Computed values

r2SCAN+rVV10 run on AuGaHfS₄ (Imma, no. 74) finished: density = 6.54 g/cm³, cohesive energy = 4.54 eV/atom, states at Fermi level = 0.372 per eV per atom
DFT-r2SCAN run on Mg2Si5N8 (Cc) finished: formation energy = -1.27 eV/atom
DFT-r2SCAN run on Fe₃SeS₂ (P6̄2m, no. 189) finished: net magnetic moment = 0.00 μB/atom
DFT-r2SCAN run on ScMn₃Si (Pm, no. 6) finished: density = 4.99 g/cm³, energy above competing phases = 42 meV/atom, cohesive energy = 4.04 eV/atom, states at Fermi level = 0.69 per eV per atom
DFT-r2SCAN run on Cu₂O₃ (C2/m, no. 12) finished: density = 5.85 g/cm³, cohesive energy = 3.81 eV/atom, states at Fermi level = 0.086 per eV per atom
DFT-r2SCAN run on La₃Si₃Sb (P2/m, no. 10) finished: density = 5.25 g/cm³, energy above competing phases = 80 meV/atom, cohesive energy = 4.96 eV/atom, states at Fermi level = 0.41 per eV per atom
DFT-r2SCAN run on CuZr2O5 (I4/m) finished: net magnetic moment = 0.00 μB/atom
r2SCAN+U run on Ni₂VO₃(AsO₄) (Cc, no. 9) finished: bulk modulus = 86 GPa
AFQMC on cohesion (against r2SCAN+rVV10) run on MgBeTe2 (I-42d) finished: correction by AFQMC to the cohesive energy = -0.15 eV per atom
r2SCAN+rVV10 run on Ga₂SiS₅ (P2, no. 3) finished: computed least direct gap = 2.27 eV
DFT-r2SCAN run on Co₃Pt₄Sb (P4/mmm, no. 123) finished: largest atomic moment = 2.23 μB, magnetisation = 0.67 T, size of the spin polarisation at Fermi level = 34 %, lead of parallel spins over the best other order = 10 meV per magnetic atom
DFT-HSE06 run on Mn5Fe2S8 (Aea2) finished: computed band gap = 1.69 eV
DFT-r2SCAN run on Mn3B (I-4) finished: shear modulus = 117 GPa, Young's modulus = 272 GPa
DFT-r2SCAN run on CoVWN₄ (P3m1, no. 156) finished: volume = 10.1 Å³/atom
DFT-r2SCAN run on Ca₅GeP₂ (Pnma, no. 62) finished: computed least direct gap = 0.93 eV
DFT-r2SCAN run on Ba₂Sr₃(BO₃)₃Cl (C222₁, no. 20) finished: volume = 15.7 Å³/atom